When Al2 La1 Lu1 O6 (Imm2, orthorhombic) (-1.5% biaxial (100) strain at constant perpendicular cell length) is calculated with PBEsol (remark: doubtful), the orientationally averaged effective hole mass (harmonic average) is 1.051 m_e.
We ran PBEsol on Al1 C1 Cr1 Ti1 (P3m1, trigonal) and found that its cell length a is 2.920 Å, its c-axis lattice parameter is 26.22 Å, its density is 4.764 g/cm3, its nearest-neighbor distance averaged over all atoms is 2.176 Å, its shortest center-to-vertex distance in the Al coordination polyhedron is 2.656 Å and its distance from aluminum to the furthest atom in its first coordination sphere is 2.920 Å.
When Mo1 N2 Zr1 (P4/mmm, tetragonal) is calculated with PBEsol, the density is 8.265 g/cm3, the nearest-neighbor distance averaged over all atoms is 2.208 Å, the cell length a is 3.122 Å, the c-axis lattice parameter is 4.436 Å and the average distance from the Mo site to its 6 nearest neighbors is 2.211 Å.
When Cu3 Pd3 Sn2 (Pmm2, orthorhombic) is calculated with SCAN (remark: doubtful: it includes the strain energy of another functional's geometry), the enthalpy of formation is -0.27 eV/atom.
When w-boron nitride (P63mc, hexagonal) (-1% [0001] uniaxial strain) is calculated with PBEsol, the average transverse strain is 0.060 %.
When Hf2 O6 Sn1 (C2, monoclinic) is calculated with PBEsol, the density is 4.545 g/cm3, the nearest-neighbor distance averaged over all atoms is 1.935 Å, the cell length a is 10.41 Å, the b-axis lattice constant is 6.074 Å, the c-axis lattice parameter is 6.608 Å and the conventional unit cell angle β is 91.64 °.
We ran PBE on Al1 Ga1 In2 N4 (Cm, monoclinic) (+2% strain along [100], no Poisson relaxation) and found that its energy relative to the unstrained structure is 3.994 meV atom⁻¹ and its uniaxial stress (tension positive) is 4.871 GPa.
When Mo1 S2 Te2 W1 (Cm, monoclinic) is calculated with r2SCAN+D3(BJ), the cell length a is 14.00 Å, the b-axis lattice constant is 3.360 Å, the c-axis lattice parameter is 5.776 Å, the density is 7.472 g/cm3, the nearest-neighbor distance averaged over all atoms is 2.502 Å and the conventional unit cell angle β is 101.5 °.
We ran LDA on In4AlAsSb4 (R-3m) and found that its density of states within about 0.2 eV of the Fermi energy is 0.584 states/eV per atom.
When Ag2 Fe1 Ga1 Te4 (I-4, tetragonal) is calculated with BLYP, the density of states within about 0.2 eV of the Fermi energy is 0.604 states/eV per atom, the spin polarization around the Fermi energy is -9.60 % and the largest on-site spin moment is 2.976 Bohr magnetons.
We ran PBEsol on HfTa2TiSi4 (Pmmm) (at 15 GPa) and found that its cell length a is 3.526 Å, its b-axis lattice constant is 4.371 Å, its c-axis lattice parameter is 7.422 Å, its density is 10.17 g/cm3, its nearest-neighbor distance averaged over all atoms is 2.541 Å and its shortest center-to-vertex distance in the Ta coordination polyhedron is 2.541 Å.
We ran HSE06@PBE on cubic thallium(I) iodide and found that its computed direct band gap is 2.613 eV. When TlI (Cmcm) is measured, the band gap is 2.79 eV.